| Crystal | Space group | Case | Functional | Remark | Result |
|---|---|---|---|---|---|
| wurtzite GaN | - | complex of a Mn-on-Ga substitution and a Ga-site vacancy (Mn_Ga–V_Ga), charge -2, spin 3/2, about Cs symmetry, nucleus: Ga with 4 N at 1.92 to 1.96 Å, 3.17 Å from the atom with the most spin, mean of 2 alike | hybrid DFT (HSE06) | may be spin-contaminated; the isotropic part lacks core polarization | principal ⁶⁹Ga hyperfine value (smallest in size) 46.3 MHz; principal ⁶⁹Ga hyperfine value (middle in size) 46.7 MHz; principal ⁶⁹Ga hyperfine value (largest in size) 53.2 MHz |
| T-phase (P42/nmc) Hf0.5Zr0.5O2 (001) film with 6 layers of metal ions and vacuum on both sides | - | indices based on a 3.6 × 3.6 × 5.2 Å unit cell, layered Hf/Zr ordering, 4 adsorbed H2O per face, 26 Å² surface cell | one-shot HSE06 on r2SCAN+rVV10 orbitals and geometries | the same calculation in r2SCAN+rVV10 missed its lab check; the bare film is only metastable; it may have no barrier to the lower form; only metastable | energy change from the bare film (per H2O taken up, negative if favorable) -0.703 eV |
| MoC | P-6m2 | Ir on Mo's site | optB86b-vdW on r2SCAN geometries | not checked against measurements | solution energy (against bulk Ir and bulk Mo) 1.54 eV |
| aminated monoclinic HfO2(001), with 3.8 bridging NH2 and 3.8 bridging OH per nm², then modified (NH2 replaced by Br: 0.9 per nm²) | - | recoil ejection of Br from the surface, PKA: Br with 1 Br–Hf bond to the surface, depth from topmost atom: 0.19 Å, direction: outward normal, cell: 1.06 nm², temperature: 0 K | PBEsol on r2SCAN geometries | not checked against measurements | frozen-atom removal energy (to take neutral Br far away with every atom frozen) 5.10 eV |
| C | Fd-3m | B on C's site next to Si on C's site, charge 0, spin 1/2, about C3v symmetry, nucleus: Si with 3 C at 1.73 Å and 1 B at 1.83 Å, part of the defect, 1.83 Å from the atom with the most spin | DD-PBE0 on HSE06 geometries | the isotropic part lacks core polarization | isotropic ²⁹Si hyperfine coupling a -136 MHz; axial ²⁹Si hyperfine coupling b (A∥ = a + 2b) -47.6 MHz |
| Mo2C | Pbcn, no. 60 | Fe-on-C substitution (Fe_C), rich limits from the elemental reference phases or the onset of spontaneous vacancy formation, neglecting secondary compound phases | optB86b-vdW on r2SCAN geometries | not checked against measurements | solution energy (Mo-rich, Fe from bulk Fe) 3.30 eV; solution energy (C-rich, Fe from bulk Fe) 3.86 eV |
| bare NiSi (010) substrate (Pnma axes, b < a, c) | - | surface Si atom (bonded to 4 Ni and Si, and to Ti of the adsorbate; 0.1 Å below the adsorbate-free surface's top heavy atom) beside reacted TiBr4 (split into Br3Ti (on Ni and Si) and Br (on Si)), areal coverage of 0.89 per square nanometer | r2SCAN+rVV10 | the thin slab distorts; the surface is metastable, as it has a lower form; other products may be lower | shortest bond length Si-Ni 2.29 Å; longest bond length Si-Ni 2.57 Å; bond length Si-Si 2.51 Å; bond length Si-Ti (to the adsorbate) 2.45 Å |
| amorphous 2:1:3 indium-gallium-zinc oxide | - | O atom (bonded to 2 In and 1 Zn at 1.93 to 2.14 Å), quenched structure 3, no defects | LAK on r2SCAN geometries | such values missed their lab check; a learned potential made the glass | quadrupole coupling C_Q of ¹⁷O 4.41 MHz |